Task: estimate the r2SCAN+D4+SOC result for Hg4MgZnSeTe5 [Cm] (remark: doubtful: it includes the strain energy of another functional's geometry).
Answer: mixing energy relative to Hg4Zn2SeTe5 and Hg4Mg2SeTe5 in the Cm structure -10.31 meV/atom